| formula | symmetry | system | theory | remark | result |
|---|---|---|---|---|---|
| reaction N2H4* → 2 NH2* on Ir(111) precovered with 1.2 (MeCp) per nm² | - | 1.61 nm² of surface per periodic cell | RPBE//rev-vdW-DF2 | not checked against measurements | reaction energy (each species adsorbed separately) -0.86 eV |
| (101) surface of α-cristobalite SiO2 bearing 2.4 trimethylsiloxy and 2.4 OH groups per square nanometer | - | surface C atom (bonded to 3 H, and to N of the adsorbate; 0.4 Å below the adsorbate-free surface's top heavy atom) beside reacted N2O (turned into CH3N2O (with CH3 from the slab, on Si)), adsorbed at a surface density of 0.61 × 10¹⁴ per cm² | r2SCAN on r2SCAN+rVV10 geometries | one of several forms of this termination; other products may be lower | Bader charge of C (ground state) 0.28 e; Bader charge of C (with the core hole, counting its charge) -0.78 e |
| α-Al2O3 | R-3c, No. 167 | Au interstitial defect (Au(i)), charge +1, atom: Al with 6 O at 1.80 to 1.94 Å and 2 Al at 2.31 to 2.32 Å, part of the defect | HSE06 ΔSCF on r2SCAN geometries | such values missed their lab check, which had only other elements | core-level Al 2p binding-energy shift (relative to the perfect crystal) 0.67 eV |
| Co(CH3)Cl(ads) → CoCl(ads) + CH3(ads) on mixed-terminated (Al/Co) CoAl(110) | - | - | rev-vdW-DF2 | - | Co-C distance in the transition state (breaking bond) 2.31 Å; magnitude of the transition state's imaginary frequency (rigid slab) 21 cm-1; net Bader charge on the adsorbate in the transition state -0.72 e; zero-point correction to the forward barrier -0.03 eV |
| WN | Pm-3m | interstitial Mn | RPBE on r2SCAN geometries | not checked against measurements | solution energy (against bulk Mn) 0.22 eV |
| Al on Mo's site in free-standing monolayer 2H-MoSe2 | - | - | HSE | such sites, shapes and spins missed their lab check | distance from the Al atom to its nearest neighbour, Se (charge +1) 2.52 Å; Bader charge of the Al atom (charge +1) 2.23 e; distance from the Al atom to its nearest neighbour, Se (charge 0) 2.54 Å; Bader charge of the Al atom (charge 0) 2.24 e; distance from the Al atom to its nearest neighbour, Se (charge -1) 2.51 Å; Bader charge of the Al atom (charge -1) 2.25 e |
| polar orthorhombic (Pca21) Hf0.5Zr0.5O2 with Al on 12.5% of the cation sites, Ge on 6.25% of the cation sites and compensating vacancies on 3.12% of the O sites | - | stress-free, one quasi-random Hf13Zr13Al4Ge2O62 cell, single domain, axis 1 the long one and 3 along the polarization as counted from fluorite | r2SCAN+rVV10 | not checked against measurements; the polar phase is strongly distorted | piezoelectric constant d33 -4.1 pm/V; piezoelectric constant d31 -6.8 pm/V; piezoelectric constant d32 -0.9 pm/V; piezoelectric constant d15 -8.4 pm/V; piezoelectric constant d24 4.0 pm/V; piezoelectric constant d33,f of a clamped film (along c) -5.76 pm/V |
| Si(100)-(2×1), with one H on each dimer atom | - | reaction Si-H* + SiH(NMe2)3 → Si-SiH(NMe2)2* + HNMe2 (ligand exchange on a hydrogen-ended surface), 1.18 nm² cell | HSE06-D3(BJ)//r2SCAN+rVV10 | not checked against measurements | activation barrier (from the adsorbed state) 1.03 eV; transition-state energy (relative to the separated reactants) 0.37 eV; reverse barrier (from the adsorbed products) 0.84 eV; overall barrier (largest rise from any state to a later one, desorption included) 1.03 eV |
| NH2 adsorbed on the clean RuAl(110) surface | - | associative (non-dissociative) adsorption at 1.00 nm⁻² | r2SCAN+rVV10 | - | deformation energy of the surface 0.30 eV; deformation energy of the adsorbate 0.02 eV; interaction energy of the deformed adsorbate and surface -3.53 eV; nonlocal dispersion term of the adsorption energy -0.14 eV; zero-point energy change on adsorption 0.20 eV; highest harmonic wavenumber of the adsorbate 3521 cm-1 |
| otherwise H-terminated GaN(0001) | - | reaction SiH4(g) + NH2* → NH(SiH3)* + H2(g) (exchange with a surface group; the two bonds swap partners) at a surface Ga atom, 0.75 ML H coverage, H on an adjacent Ga, 1.05 nm² surface cell | r2SCAN+rVV10 | not checked against measurements; a higher saddle may lie on the way; the saddle covers only a later part of the step; the surface rearranged as it relaxed | activation barrier (from the start of the path) 1.23 eV; transition-state energy (relative to the separated reactants) -0.45 eV; reverse barrier (from the adsorbed products) 0.37 eV |
| the gas-phase ligand exchange BCl3 + Al(CH3)3 → BCl2CH3 + Al(CH3)2Cl | - | - | ωB97M-V//ωB97X-D3(BJ) | not checked against measurements | reaction enthalpy at 298 K -114.2 kJ/mol; Gibbs energy of reaction at 100 °C and 1 bar -119.8 kJ/mol; Gibbs energy of reaction at 200 °C and 1 bar -121.1 kJ/mol; Gibbs energy of reaction at 300 °C and 1 bar -122.4 kJ/mol; Gibbs energy of reaction at 400 °C and 1 bar -123.6 kJ/mol |
| monoclinic HfO2 | P21/c, No. 14 | F-on-O substitution complexed with a F-on-O substitution (F(O)–F(O)), charge state 0, at the O site coordinated by 3 Hf at 2.04–2.14 Å | r²SCAN | such values missed their lab check | initial-state O 1s binding-energy shift from the perfect crystal (one atom 3.8 Å from the defect's centre) -0.08 eV; initial-state O 1s binding-energy shift from the perfect crystal (one atom 3.9 Å from the defect's centre) -0.02 eV; initial-state O 1s binding-energy shift from the perfect crystal (one atom 4.0 Å from the defect's centre, the lower in value of 2 sorts there) -0.18 eV; initial-state O 1s binding-energy shift from the perfect crystal (one atom 4.0 Å from the defect's centre, the higher in value of 2 sorts there) 0.09 eV |
| CH2C(O)CHN(CH2)CH2O(ads) → CH2NCHC(CH2)O(ads) + HCHO(ads) on Cu(111) | - | - | harmonic transition-state theory on r2SCAN+rVV10//rev-vdW-DF2 | the same calculation in rev-vdW-DF2 missed its lab check on barriers | log10 of the forward rate constant in s⁻¹ (200 °C) 3.1; log10 of the forward rate constant in s⁻¹ (300 °C) 5.0; log10 of the forward rate constant in s⁻¹ (400 °C) 6.4; log10 of the backward rate constant in s⁻¹ (300 °C, per site at unit coverages) 8.5 |
| clean (100) surface of TiN | - | reaction WF6 → WF5* + F* at a full inhibitor layer of acetic acid (bound by AcOH → C2H3O2* + ½ H2; 5.6 per nm²), supercell area 1.78 nm², p_gas = 10 Pa | transition-state theory on r2SCAN+rVV10 | not checked against measurements; from a constrained structure, not a true saddle; its electronic state is in doubt; other bonds change too; the adsorbed precursor is ionized, so this holds only at about one per cell; the inhibitors move aside, over an unknown barrier; with estimated vibrations | Arrhenius activation energy of the reaction from the adsorbed state (400 °C) 0.70 eV; log10 of the prefactor of the reaction from the adsorbed state in s⁻¹ (400 °C) 10.9; log10 of the rate constant of the reaction from the adsorbed state in s⁻¹ (400 °C) 5.6; log10 of the forward rate per site in s⁻¹, ignoring the reverse reaction (400 °C) 1.0 |
| one Co atom on free-standing monolayer 1T-TiS2 with two S vacancies, one in each face and as close as they can be | - | at its deepest site | r2SCAN+rVV10 | - | distance from the sheet's mid-plane 1.33 Å; Bader charge of Co 0.29 e; Hirshfeld moment of Co 1.24 μB; net spin moment 3 μB; shortest Co-S distance 2.08 Å; shortest Co-Ti distance 2.52 Å |
| amorphous InGaZnO4 | - | O atom (neighbours Zn at 1.95 Å (which has 4 O), Zn at 1.97 Å (4 O), In at 2.14 Å (6 O), In at 2.28 Å (6 O)), defect-free, quenched sample 2 | r²SCAN | not checked against measurements; a learned potential made the glass | initial-state O 1s binding-energy shift (relative to its element's mean in the defect-free film) -0.47 eV |
| monolayer MoS2, with one top S in 16 missing | - | etch step SOCl2(g) → Cl (on 3 Mo) + SOCl (near the surface, with no covalent bond to it) (SOCl2 breaking its S-Cl bond), 1.40 nm² cell | rev-vdW-DF2//r2SCAN+rVV10 | not checked against measurements; the path was followed in a higher electronic state | reaction energy (from the separated reactants to the product) -1.08 eV |
| amorphous In-Ga-Zn oxide (In:Ga:Zn = 2:1:2) | - | In atom (neighbours O at 2.16, 2.16, 2.16, 2.18, 2.27 and 2.38 Å; nearest metal Ga at 2.97 Å; 2.6 Å from the defect) at interstitial H (charge +1; as a hydroxyl; nearest metals In at 2.6 Å, In at 2.7 Å, Zn at 2.7 Å, Zn at 2.8 Å and Zn at 3.0 Å) | LAK ΔSCF on r2SCAN geometries | not checked against measurements; a learned potential made the glass; without the cell's charged background, about 0.2 eV higher per unit of positive charge | core-level In 3d binding-energy shift (relative to its element's mean in the defect-free film) 0.25 eV |
| bare TiSi2 (001) substrate (C54 phase) | - | C atom (in C4F3; bonded to F and 2 C) of reacted hexafluorobutadiene (split into C4F3 (on Si and Ti) and 3 × F (on Ti)), adsorbed at a surface density of 0.64 × 10¹⁴ per cm² | PBEsol ΔSCF on r2SCAN+rVV10 geometries | its lab check passed, but had no case like this; the thin slab distorts; the surface is metastable, as it has a lower form; other products may be lower | core-level C 1s binding energy (from the Fermi level, calibrated to one measured line) 286.16 eV |
| Sn-substituted HfO2 with the tetragonal P42/nmc structure and an Sn cation fraction of 12.5% | - | zero pressure, one Hf28Sn4O64 SQS | GGA-PBEsol | the same calculation in r2SCAN+rVV10 missed its lab check; the tetragonal cell is distorted, and is tetragonal only on average | mean static permittivity (at fixed strain) 41.0; lowest principal static permittivity (at fixed strain) 18.4; middle principal static permittivity (at fixed strain) 44.6; highest principal static permittivity (at fixed strain) 59.9 |
| oxygen vacancy (V_O) close to the interface between amorphous Al2O3 and amorphous InGaZnO4 | - | 1.4 angstroms inside the Al2O3 (amorphous) from interface 2 | r²SCAN | one site in one model; shallow levels aren't counted; a nearby site is lower; a lower state of another sort isn't counted; a lower structure may be missing | stable charge across the gap of amorphous InGaZnO4 2 e |
| aqueous reaction H3PO4 + H8O13Si8 (SMILES O[Si]12O[SiH]3O[SiH]4O[SiH]5O[SiH](O3)O[SiH](O[SiH](O5)O[SiH](O4)O1)O2) → H11O17PSi8 (SMILES O=P(O)(O)O[Si]1(O)O[SiH]2O[SiH]3O[SiH](O)O[SiH]4O[SiH](O3)O[SiH](O2)O[SiH](O4)O1) | - | purely implicit solvation in pure water, undissociated molecules at 1 M | PBE0-D3(BJ)/SMD//B3LYP-D4 | checked against only a few measurements | Gibbs energy of reaction at 25 °C 20.6 kJ/mol |
| Si–O bond scission in aqueous Si(OSiH3)3-OH, a molecular model of SiO2, by H2O with the aid of H3PO4 | - | microsolvated by 3 extra waters, 1 mol/L etchant, associative route | r2SCAN-D4/SMD//B3LYP-D4 | this method missed its lab check | Gibbs energy barrier at 25 °C (largest rise from the reactants or any minimum reached first) 66.5 kJ/mol; log10 of the Eyring rate per bond in s⁻¹ (25 °C, 1 mol/L of etchant) 1.1 |
| bare Ge(100), with buckled dimers (p(2×2)) | - | etch step CF4(g) → CF3 (on 1 Ge) + F (on 1 Ge) (CF4 breaking its C-F bond), 1.28 nm² cell | r2SCAN+rVV10 | not checked against measurements | adsorption energy before reaction (negative if bound) -0.22 eV; reaction energy (from the separated reactants to the product) -1.44 eV |